DFT results

[transition-state theory on rev-vdW-DF2//r2SCAN+rVV10] amorphous HfO2 with 6.7 OH per nm², reaction O-H* + HfCp(NMe2)3 → O-Hf(C5H5)(NMe2)2* + HNMe2 (HfCp(NMe2)3 = (cyclopentadienyl)tris(dimethylamido)hafnium) at a full inhibitor layer of methanesulfonic acid (bound by MeSO3H + OH* → CH3SO3* + H2O; 4.2 per nm²), 1.19 nm² cell, gas at 10 Pa (remark: not checked against measurements; a higher saddle may lie on the way; a product has no bond to the surface, and might desorb; a surface atom is drawn up, over an unknown barrier; an unconfirmed saddle; one patch of a glass that a learned potential made; with estimated vibrations): log10 of net reaction events per site per second at 150 °C, disregarding competing reactions = -35.1, log10 of net reaction events per site per second at 250 °C, disregarding competing reactions = -29.8, log10 of net reaction events per site per second at 350 °C, disregarding competing reactions = -26.1
[transition-state theory on r2SCAN+rVV10] clean copper (111) surface, reaction [C4H9S]* + CoCp2 → C5H5* + [C4H9S]Co(C5H5) (CoCp2 = bis(cyclopentadienyl)cobalt) at a full inhibitor layer of butanethiol (bound by BuSH → C4H9S* + ½ H2; 6.1 per nm²), less one molecule per cell,, 1.48 nm² cell, gas at 10 Pa (remark: not checked against measurements; a lower path may exist; an inhibitor lifts off the surface, over an unknown barrier; an unconfirmed saddle; the separated products may be too high; with estimated vibrations): log10 of net reaction events per site per second at 150 °C, disregarding competing reactions = -23.1, log10 of net reaction events per site per second at 250 °C, disregarding competing reactions = -19.0, log10 of net reaction events per site per second at 350 °C, disregarding competing reactions = -16.1
[transition-state theory on r2SCAN+rVV10] clean molybdenum (110) surface, reaction MoCl5 → MoCl4* + Cl* at a full inhibitor layer of hexafluoroacetylacetone (enol) (bound by Hhfac → C5HO2F6* + ½ H2; 2.6 per nm²), less one molecule per cell,, 1.54 nm² cell, gas at 10 Pa (remark: not checked against measurements; an upper limit; other bonds change too; with estimated vibrations): log10 of net reaction events per site per second at 250 °C, disregarding competing reactions = 4.1, log10 of net reaction events per site per second at 400 °C, disregarding competing reactions = 4.1, log10 of net reaction events per site per second at 550 °C, disregarding competing reactions = 4.0
[transition-state theory on rev-vdW-DF2//r2SCAN+rVV10] a-SiO2 (4.1 OH/nm²), reaction C2H5O* → C2H4 + OH* at a full inhibitor layer of ethanol (bound by EtOH + OH* → C2H5O* + H2O; 3.4 per nm²), 1.45 nm² cell (remark: r2SCAN+rVV10 missed its lab check on layers' densities and losses; one patch of a glass that a learned potential made; the slab has a lower form; with estimated vibrations): log10 of net reaction events per site per second at 150 °C, disregarding competing reactions = -14.4, log10 of net reaction events per site per second at 250 °C, disregarding competing reactions = -9.2, log10 of net reaction events per site per second at 350 °C, disregarding competing reactions = -5.7, log10 of net reaction events per site per second at 450 °C, disregarding competing reactions = -3.1
[transition-state theory on r2SCAN+rVV10] amorphous Si3N4 with 4.3 NH2 and 4.3 NH per nm², reaction C2H3O2* + H2 → AcOH + H* at a full inhibitor layer of acetic acid (bound by AcOH + NH2* → C2H3O2* + NH3; 4.3 per nm²), 1.16 nm² cell, gas at 10 Pa (remark: this method missed its lab check on layers' densities and losses; its edge-sharing tetrahedra may be unusually reactive; one patch of a glass that a learned potential made; the loss may only thin the layer; the slab has a lower form): log10 of net reaction events per site per second at 150 °C, disregarding competing reactions = -21.7, log10 of net reaction events per site per second at 250 °C, disregarding competing reactions = -17.2, log10 of net reaction events per site per second at 350 °C, disregarding competing reactions = -14.2, log10 of net reaction events per site per second at 450 °C, disregarding competing reactions = -12.0
[transition-state theory on r2SCAN+rVV10] clean ruthenium (0001) surface, reaction HfCl4 → HfCl3* + Cl* at a full inhibitor layer of benzenethiol (bound by PhSH → C6H5* + S* + ½ H2; 1.9 per nm²), 1.57 nm² cell, gas at 10 Pa (remark: not checked against measurements; a higher saddle may lie on the way; from a constrained structure, not a true saddle; the inhibitors move aside, over an unknown barrier; the product can fall back, so it assumes a further step that takes 1 s; with estimated vibrations): log10 of net reaction events per site per second at 150 °C, disregarding competing reactions = -5.3, log10 of net reaction events per site per second at 250 °C, disregarding competing reactions = -6.8, log10 of net reaction events per site per second at 350 °C, disregarding competing reactions = -7.8
[transition-state theory on optB88-vdW//r2SCAN+rVV10] bare W(110), reaction MoCp2H2 → MoH(C5H5)2* + H* (MoCp2H2 = bis(cyclopentadienyl)dihydridomolybdenum) at a full inhibitor layer of bis(dimethylamino)dimethylsilane (bound by SiMe2(NMe2)2 → SiC4H12N* + C2H6N*; 1.3 per nm²), 1.48 nm² cell, gas at 10 Pa (remark: not checked against measurements; assumes that the H is carried off; from a constrained structure, not a true saddle; the inhibitors move aside, over an unknown barrier; the top may be a constrained point on the way into the layer; with estimated vibrations): log10 of net reaction events per site per second at 150 °C, disregarding competing reactions = -19.5, log10 of net reaction events per site per second at 250 °C, disregarding competing reactions = -15.9, log10 of net reaction events per site per second at 350 °C, disregarding competing reactions = -13.5
[transition-state theory on HSE06-D3(BJ)//r2SCAN+rVV10] a-Al2O3 (7.2 OH/nm²), reaction [C5H7O2]* + Ru(EtCp)2 → EtCp* + [C5H7O2]Ru(EtCp)* (Ru(EtCp)2 = bis(ethylcyclopentadienyl)ruthenium) at a full inhibitor layer of acetylacetone (enol) (bound by Hacac + OH* → C5H7O2* + H2O; 3.6 per nm²), 1.11 nm² cell, gas at 10 Pa (remark: not checked against measurements; a surface atom is drawn up, over an unknown barrier; crowded by its periodic images; from a constrained structure, not a true saddle; one patch of a glass that a learned potential made; the final products' energy is unknown; the slab has a lower form; with estimated vibrations): log10 of net reaction events per site per second at 150 °C, disregarding competing reactions = -46.7, log10 of net reaction events per site per second at 250 °C, disregarding competing reactions = -38.2, log10 of net reaction events per site per second at 350 °C, disregarding competing reactions = -32.5